Calculated properties

a-SiO2 (4.1 OH/nm²), reaction CF3COOH → O2CCF3* + H* (opening one of the surface's Si-O bonds), cell footprint 1.45 nm², gas pressure set to 10 Pa; transition-state theory on HSE06-D3(BJ)//r²SCAN+rVV10 (remark: r2SCAN+rVV10 missed its lab check on sticking probabilities; a lower path may exist; one patch of a glass that a learned potential made; the product can fall back, so it assumes a further step that takes 1 s; the slab has a lower form; with estimated vibrations); log10 of the net rate per site in s⁻¹, ignoring competing reactions (150 °C) -9.4; log10 of the net rate per site in s⁻¹, ignoring competing reactions (250 °C) -10.1; log10 of the net rate per site in s⁻¹, ignoring competing reactions (350 °C) -10.9; log10 of the net rate per site in s⁻¹, ignoring competing reactions (450 °C) -11.5
amorphous Si3N4 with surface densities of 4.3 NH2 and 4.3 NH per nm², reaction [C7H5O2]* + Ru(tmm)(CO)3 → [C7H5O2]Ru(tmm)(CO)2* + CO (Ru(tmm)(CO)3 = tricarbonyl(trimethylenemethane)ruthenium) at a full inhibitor layer of benzoic acid (bound by PhCOOH + NH2* → C7H5O2* + NH3; 4.3 per nm²), cell footprint 1.16 nm², gas pressure set to 10 Pa; transition-state theory on rev-vdW-DF2//r²SCAN+rVV10 (remark: not checked against measurements; from a constrained structure, not a true saddle; its edge-sharing tetrahedra may be unusually reactive; one patch of a glass that a learned potential made; the final products' energy is unknown; the slab has a lower form; with estimated vibrations); log10 of the net rate per site in s⁻¹, ignoring competing reactions (150 °C) -62.3; log10 of the net rate per site in s⁻¹, ignoring competing reactions (250 °C) -50.4; log10 of the net rate per site in s⁻¹, ignoring competing reactions (350 °C) -42.4
a-Ta2O5 (4.7 OH/nm²), reaction O-[C4H12NSi]* + Ru(EtCp)2 → O-Ru(EtCp)* + [C4H12NSi]EtCp (Ru(EtCp)2 = bis(ethylcyclopentadienyl)ruthenium) at a full inhibitor layer of bis(dimethylamino)dimethylsilane (bound by SiMe2(NMe2)2 + H* → SiC4H12N* + C2H7N; 3.1 per nm²), less one molecule per cell,, cell footprint 1.27 nm², gas pressure set to 10 Pa; transition-state theory on HSE06-D3(BJ)//r²SCAN+rVV10 (remark: not checked against measurements; from a constrained structure, not a true saddle; one patch of a glass that a learned potential made; the final products' energy is unknown; the slab has a lower form; with estimated vibrations); log10 of the net rate per site in s⁻¹, ignoring competing reactions (150 °C) -55.6; log10 of the net rate per site in s⁻¹, ignoring competing reactions (250 °C) -45.4; log10 of the net rate per site in s⁻¹, ignoring competing reactions (350 °C) -38.5
bare W(110), reaction C4H10N* → C4H9* + HN* at a full inhibitor layer of butylamine (bound by BuNH2 → C4H10N* + ½ H2; 6.1 per nm²), 1.48 nm² cell; transition-state theory on r²SCAN+rVV10 (remark: this method missed its lab check on layers' densities and losses; the loss may only thin the layer; the product can fall back, so it assumes a further step that takes 1 s; the products may lie far above their lowest places; with estimated vibrations); log10 of the net rate per site in s⁻¹, ignoring competing reactions (150 °C) -2.8; log10 of the net rate per site in s⁻¹, ignoring competing reactions (250 °C) 0.4; log10 of the net rate per site in s⁻¹, ignoring competing reactions (350 °C) 2.5; log10 of the net rate per site in s⁻¹, ignoring competing reactions (450 °C) 3.4
clean Mo(110), reaction Mo(PhEt)2 → Mo(PhEt)* + PhEt* (Mo(PhEt)2 = bis(ethylbenzene)molybdenum) at a full inhibitor layer of 3-hexyne (bound by hexyne → C6H9* + ½ H2; 3.3 per nm²), cell footprint 1.54 nm², gas pressure set to 10 Pa; transition-state theory on rev-vdW-DF2//r²SCAN+rVV10 (remark: not checked against measurements; a structure isn't fully relaxed; a surface atom is drawn up, over an unknown barrier; from a constrained structure, not a true saddle; its electronic state is in doubt; the final products' energy is unknown; the inhibitors move aside, over an unknown barrier; with estimated vibrations); log10 of the net rate per site in s⁻¹, ignoring competing reactions (150 °C) -96.2; log10 of the net rate per site in s⁻¹, ignoring competing reactions (250 °C) -78.0; log10 of the net rate per site in s⁻¹, ignoring competing reactions (350 °C) -65.6
bare (100) face of TiN, reaction RuO4 → RuO3* + O* at a full inhibitor layer of butanal (bound by butanal → C4H7O* + ½ H2; 5.6 per nm²), cell footprint 1.78 nm², gas pressure set to 10 Pa; transition-state theory on r²SCAN+rVV10 (remark: not checked against measurements; a higher saddle may lie on the way; each molecule is taken to wait as the bound ion; from a constrained structure, not a true saddle; its electronic state is in doubt; other bonds change too; the adsorbed precursor is ionized, so this holds only at about one per cell; the inhibitors move aside, over an unknown barrier; the top may be a constrained point on the way into the layer; with estimated vibrations); log10 of the net rate per site in s⁻¹, ignoring competing reactions (150 °C) 2.2; log10 of the net rate per site in s⁻¹, ignoring competing reactions (250 °C) 2.2; log10 of the net rate per site in s⁻¹, ignoring competing reactions (350 °C) 2.0
clean Cu(111), reaction RuCp2 → Ru(C5H5)* + C5H5* (RuCp2 = bis(cyclopentadienyl)ruthenium), cell footprint 0.88 nm², gas pressure set to 10 Pa; transition-state theory on optB88-vdW//r²SCAN+rVV10 (remark: r2SCAN+rVV10 missed its lab check on sticking probabilities; the saddle may be that of another motion; with estimated vibrations); log10 of the net rate per site in s⁻¹, ignoring competing reactions (150 °C) -22.5; log10 of the net rate per site in s⁻¹, ignoring competing reactions (250 °C) -18.1; log10 of the net rate per site in s⁻¹, ignoring competing reactions (350 °C) -15.1; log10 of the net rate per site in s⁻¹, ignoring competing reactions (450 °C) -12.9
amorphous HfO2 with 6.7 OH per nm², reaction PH3 → PH2* + H*, 1.19 nm² cell, gas at 10 Pa; transition-state theory on rev-vdW-DF2//r²SCAN+rVV10 (remark: this method missed its lab check on sticking probabilities; a lower path may exist; one patch of a glass that a learned potential made; other bonds change too; the product can fall back, so it assumes a further step that takes 1 s; with estimated vibrations); log10 of the net rate per site in s⁻¹, ignoring competing reactions (150 °C) -27.7; log10 of the net rate per site in s⁻¹, ignoring competing reactions (250 °C) -24.7; log10 of the net rate per site in s⁻¹, ignoring competing reactions (350 °C) -22.6; log10 of the net rate per site in s⁻¹, ignoring competing reactions (450 °C) -21.1
a-Al2O3 (7.2 OH/nm²), reaction butanal → butanal* (bound by its C and its O), cell footprint 1.11 nm², gas pressure set to 10 Pa; transition-state theory on r²SCAN+rVV10 (remark: this method missed its lab check on sticking probabilities; includes a surface proton's move; one patch of a glass that a learned potential made; the product can fall back, so it assumes a further step that takes 1 s; the product is barely a minimum; the slab has a lower form; with estimated vibrations); log10 of the net rate per site in s⁻¹, ignoring competing reactions (150 °C) -9.0; log10 of the net rate per site in s⁻¹, ignoring competing reactions (250 °C) -10.0; log10 of the net rate per site in s⁻¹, ignoring competing reactions (350 °C) -10.8; log10 of the net rate per site in s⁻¹, ignoring competing reactions (450 °C) -11.4
a-TiO2 (4.1 OH/nm²), reaction O-H* + MoCl5 → O-MoCl4* + HCl at a full inhibitor layer of butanethiol (bound by BuSH + OH* → C4H9S* + H2O; 2.7 per nm²), cell footprint 1.46 nm², gas pressure set to 10 Pa; transition-state theory on rev-vdW-DF2//r²SCAN+rVV10 (remark: not checked against measurements; a lower path may exist; an unconfirmed saddle; one patch of a glass that a learned potential made; other bonds change too; with estimated vibrations); log10 of the net rate per site in s⁻¹, ignoring competing reactions (250 °C) -1.9; log10 of the net rate per site in s⁻¹, ignoring competing reactions (400 °C) -1.8; log10 of the net rate per site in s⁻¹, ignoring competing reactions (550 °C) -1.8
clean Ru(0001), reaction [C4H9S]* + RuCp2 → C5H5* + [C4H9S]Ru(C5H5) (RuCp2 = bis(cyclopentadienyl)ruthenium) at a full inhibitor layer of butanethiol (bound by BuSH → C4H9S* + ½ H2; 5.7 per nm²), cell footprint 1.57 nm², gas pressure set to 10 Pa; transition-state theory on optB88-vdW//r²SCAN+rVV10 (remark: not checked against measurements; a higher saddle may lie on the way; an inhibitor lifts off the surface, over an unknown barrier; from a constrained structure, not a true saddle; includes a rearrangement of the surface; the top may be a constrained point on the way into the layer; with estimated vibrations); log10 of the net rate per site in s⁻¹, ignoring competing reactions (150 °C) -43.1; log10 of the net rate per site in s⁻¹, ignoring competing reactions (250 °C) -35.0; log10 of the net rate per site in s⁻¹, ignoring competing reactions (350 °C) -29.4
Cl-passivated Si(100)-2×1 with each dimer atom bonded to one Cl, reaction SnCl4 → SnCl3* + Cl* (opening one of the surface's Si-Si bonds), cell footprint 1.18 nm², gas pressure set to 10 Pa; transition-state theory on rev-vdW-DF2//r²SCAN+rVV10 (remark: this method missed its lab check on sticking probabilities; a lower path may exist; its electronic state is in doubt; the product can fall back, so it assumes a further step that takes 1 s); log10 of the net rate per site in s⁻¹, ignoring competing reactions (150 °C) -27.5; log10 of the net rate per site in s⁻¹, ignoring competing reactions (250 °C) -24.7; log10 of the net rate per site in s⁻¹, ignoring competing reactions (350 °C) -22.7; log10 of the net rate per site in s⁻¹, ignoring competing reactions (450 °C) -21.2